Simulation summary

When a neutral native silicon interstitial (Si(i)) in orthorhombic Zr3Ge2SiN8 (#44) (vs. pure elements, 28 atoms/cell) is calculated with PBEsol (remark: doubtful: the cells may differ in a second way, such as a distortion that only some of them made, so their differences needn't come from the stated change), the formation energy E_f is -1.08 eV.
When a neutral Cu interstitial in GaAl6P7 (R3) (28-atom cell, from the pure elements) is calculated with PBEsol, the formation energy E_f is 1.69 eV.
We ran PBEsol on a neutral Ag vacancy (5-fold site) in Ba2MgAg3Sn4 (P-4m2) (30-atom cell, from the pure elements) and found that its formation energy E_f is 0.88 eV.
We ran r2SCAN on a neutral manganese vacancy (VMn) in monoclinic MoMnF5 (#15) (vs. pure elements, 28 atoms/cell) (remark: doubtful: it includes the strain energy of another functional's geometry) and found that its formation energy E_f is 3.24 eV.
We ran HSE06 on a neutral gold vacancy (VAu) (site 3 of 3) in orthorhombic PtAu3 (#25) (supercell size: 32 atoms, chemical potential limit: Pt-rich) (remark: doubtful: it includes the strain energy of another functional's geometry) and found that its formation energy E_f is 0.90 eV.
When neutral interstitial hydrogen (H(i)) in trigonal SrLaAg2Ge2 (#164) (vs. pure elements, 24 atoms/cell) is calculated with PBEsol, the formation energy E_f is -0.49 eV.
We ran PBEsol on a neutral nitrogen vacancy (VN) (site 1 of 5) in trigonal Hf2Nb4CN5 (#156) (vs. pure elements, 48 atoms/cell) and found that its formation energy E_f is 2.64 eV.
We ran HSE06 on a neutral Zn vacancy (site 1 of 2) in PtCu3Zn4 (Pmma) (32-atom cell, from the pure elements) (remark: doubtful: it includes the strain energy of another functional's geometry) and found that its formation energy E_f is 1.27 eV.
We ran MACE-MPA-0 (machine-learned potential) on a neutral zirconium vacancy (VZr) in tetragonal ZrRhPdAl (#119) (vs. pure elements, 32 atoms/cell) and found that its formation energy E_f is 2.36 eV.
When a neutral native cesium interstitial (Cs(i)) in trigonal Cs2SiH6 (#164) (vs. pure elements, 54 atoms/cell) is calculated with SevenNet-l3i5+D3(BJ) (machine-learned potential), the formation energy E_f is 1.06 eV.
When a neutral S vacancy (site 3 of 3) in Mo4S3Se3Te2 (Cm) (24-atom cell, from the pure elements) is calculated with LDA (remark: doubtful: it includes the strain energy of another functional's geometry), the formation energy E_f is 4.14 eV.
When a neutral vanadium-on-zirconium antisite defect in cubic ZrV4W (#216) (vs. pure elements, 24 atoms/cell) is calculated with optB86b-vdW (remark: doubtful: it includes the strain energy of another functional's geometry), the formation energy E_f is 0.33 eV.
We ran HSE06 on a neutral H vacancy (site 2 of 3) in MnC6N6H8O2 (C2/m) (46-atom cell, from the pure elements) (remark: doubtful: it includes the strain energy of another functional's geometry) and found that its formation energy E_f is 1.81 eV.
When a neutral Hf vacancy (site 1 of 2) in Hf2ZrTiS8 (P3m1) (36-atom cell, from the pure elements) is calculated with r2SCAN+D3(BJ), the formation energy E_f is 8.03 eV.
When a neutral indium-on-gold antisite defect (InAu) in tetragonal TiAuIn2 (#123) (vs. pure elements, 32 atoms/cell) is calculated with r2SCAN, the formation energy E_f is 0.58 eV.
When a neutral arsenic vacancy (VAs) in tetragonal Pd5AuAs (#123) (vs. pure elements, 28 atoms/cell) is calculated with PBEsol, the formation energy E_f is 3.23 eV.
When a neutral W vacancy (next to 4 Ta, 1 V and 9 W) in TaVW4 (P4/mmm) (24-atom cell, from the pure elements) is calculated with PET-MAD-S 1.6 (machine-learned potential), the formation energy E_f is 3.21 eV.
When a neutral S-on-Se antisite (site 1 of 3) in TaSn2S3Se3 (P3m1) (36-atom cell, from the pure elements) is calculated with HSE06+D3(BJ) (remark: doubtful: it includes the strain energy of another functional's geometry), the formation energy E_f is -0.33 eV.
When a neutral Ag vacancy in ScZrIrAg (F-43m) (32-atom cell, from the pure elements) is calculated with r2SCAN, the formation energy E_f is 0.12 eV.
When a neutral ruthenium-on-magnesium antisite defect (RuMg) in tetragonal MgZrRuRh (#99) (vs. pure elements, 32 atoms/cell) is calculated with PBEsol, the formation energy E_f is 1.57 eV.
When a neutral arsenic-on-indium antisite defect (AsIn) (site 3 of 4) in monoclinic In4Al2N5As (#8) (vs. pure elements, 36 atoms/cell) is calculated with HSE06 (remark: doubtful: it includes the strain energy of another functional's geometry), the formation energy E_f is 2.04 eV.
We ran vdW-DF2 on a neutral Y vacancy in LaYO3 (P-6m2) (30-atom cell, from the pure elements) (remark: doubtful: it includes the strain energy of another functional's geometry) and found that its formation energy E_f is 11.58 eV.
We ran PBEsol on a neutral tin vacancy (VSn) in trigonal Y3RuAl3Sn2 (#157) (vs. pure elements, 27 atoms/cell) and found that its formation energy E_f is 2.49 eV.
When a neutral H interstitial in Ti5AuIn4 (P4/mmm) (40-atom cell, from the pure elements) is calculated with PBEsol, the formation energy E_f is -0.06 eV.
When a neutral silicon-on-cobalt antisite defect (SiCo) in tetragonal FeCoHfSi2 (#119) (vs. pure elements, 25 atoms/cell) is calculated with r2SCAN+rVV10, the formation energy E_f is 1.80 eV.
We ran PET-OMat-S+D3(BJ) (machine-learned potential) on a neutral selenium-on-phosphorus antisite defect (SeP) in a sheet of ZnPSeS2 (vs. pure elements, 30 atoms/cell) (remark: doubtful: the cell, or its vacuum, may be too small for this result) and found that its formation energy E_f is 2.17 eV.
When a neutral Sr-on-Rb antisite in Rb2SrCdAs2 (P-4m2) (24-atom cell, from the pure elements) is calculated with PET-OMat-S (machine-learned potential), the formation energy E_f is -0.26 eV.
When a neutral W vacancy (site 3 of 3) in WSe2 (P-6m2) (36-atom cell, Se-rich) is calculated with MACE-MPA-0 (machine-learned potential) (remark: doubtful: it includes the strain energy of another functional's geometry), the formation energy E_f is 1.23 eV.
When a neutral silver vacancy (VAg) in tetragonal Pd6AgSb (#123) (vs. pure elements, 32 atoms/cell) is calculated with MACE-MPA-0 (machine-learned potential), the formation energy E_f is 1.28 eV.
We ran r2SCAN on a neutral silver vacancy (VAg) (site 1 of 2) in rhombohedral Ag2PbSnCl6 (#146) (vs. pure elements, 30 atoms/cell) and found that its formation energy E_f is 0.83 eV.
When a neutral boron-on-antimony antisite defect (BSb) (site 2 of 3) in trigonal B6P2AsSb3 (#156) (vs. pure elements, 48 atoms/cell) is calculated with HSE06 (remark: doubtful: it includes the strain energy of another functional's geometry), the formation energy E_f is 2.20 eV.
When a neutral tin vacancy (VSn) (site 1 of 3) in tetragonal Sn3Ge2 (#119) (supercell size: 30 atoms, chemical potential limit: Sn-rich) is calculated with PBEsol, the formation energy E_f is 1.79 eV.